Calculated properties

With PBEsol, we obtain for B substituting for C in Hf2CH (R-3m) (1 in 7) a substitution energy of 0.97 eV.
With PBEsol, we obtain for a neutral Cl vacancy defect (VCl) (site 1 of 2) in ordered KCl$_{0.8}$I$_{0.2}$ (#12) (30-atom cell) a largest spin moment on one atom of 0.010 μB.
With HSE06@PBE, we obtain for the (010) GaAlNP surface (#8) (8.7 Å film) a calculated smallest direct gap of 1.656 eV.
With PBE, we obtain for Ga substituting for Ge (site 2 of 2) in 4H-Ge (P63/mmc) (3.12% Ga) a calculated gap between filled and empty levels of 0.000 eV.
With HSE06, we obtain for a neutral Cs self-interstitial (Cs$_{i}$) in ordered Cs$_{3}$Cd$_{0.5}$Zn$_{0.5}$Br$_{5}$ (#121) (36-atom cell) a calculated widest gap near the Fermi level of 2.704 eV, a calculated gap between filled and empty levels of 1.100 eV, a net spin moment of the cell of 1 μB and a largest spin moment on one atom of 0.269 μB.
Calculations on a two-dimensional crystal of NbS$_{2}$Cl$_{2}$ (#12) (2 layers) with PBE0@PBE yield a calculated band gap of 3.13 eV. As measured, bulk NbS2Cl2 (C2/m) has a band gap of 1.89 eV (single crystal, 298 K, indirect, optical absorption).
Calculations on the (010) ordered AlP$_{0.25}$As$_{0.5}$Sb$_{0.25}$ surface (#8) (10.2 Å film) with PBEsol yield an ionization energy of 5.24 eV.
With r2SCAN, we obtain for the (10$\bar{1}$0) 4H-zinc(II) selenide surface (3.4 Å film) a surface energy of 0.33 J/m2. In the lab, ZnSe (F-43m) shows a surface energy of 0.6 J/m² ((110) face, fracture energy, fracture experiments).
Calculations on ordered Hg$_{0.5}$Zn$_{0.5}$S (#160) with r2SCAN yield a lattice constant a of 3.977 Å, a lattice constant c of 19.84 Å, a density of 6.050 g/cm³, a mean distance to the nearest neighbour of 2.388 Å and a mean distance from Hg to its 4 nearest neighbours of 2.535 Å.
With LDA, we obtain for 2H-tin(IV) sulfide (under -1.6% of biaxial strain in the (0001) plane) a calculated widest gap near the Fermi level of 1.121 eV and a calculated gap between filled and empty levels of 1.121 eV. Experiment gives SnS2 (P-3m1) a band gap of 2.2 eV (n-type).
Calculations on the (100) Si$_{2}$CN$_{4}$ surface (#41) (5.5 Å film) with LDA (remark: doubtful: it includes the strain energy of another functional's geometry) yield a surface energy of 1.54 J/m2.
Calculations on a two-dimensional crystal of brucite MgH$_{2}$O$_{2}$ (1 layer) with PBE+D3(BJ) yield a cleavage energy of 0.59 J/m2.
With PBEsol, we obtain for the (11-20) surface of In2BAs3 (P3m1) (8.1 Å film) an electron affinity of 4.21 eV.
Calculations on the (100) ordered In$_{0.75}$Ga$_{0.25}$Te surface (#121) (12.3 Å film) with r2SCAN (remark: doubtful: it includes the strain energy of another functional's geometry) yield a surface energy of 0.13 J/m2.
Calculations on NbW3Se2S6 (Pm) with PET-OMAD-S (machine-learned potential) (remark: doubtful: it includes the strain energy of another functional's geometry) yield an energy of mixing from NbW3Se8 and NbW3S8 in the Pm structure of -5.764 meV/atom.
Calculations on vanadium on the Ti site (site 3 of 3) in ordered Hf$_{0.5}$Ti$_{1.5}$CN (#6) (1 in 12) with r2SCAN yield a substitution energy of 1.36 eV.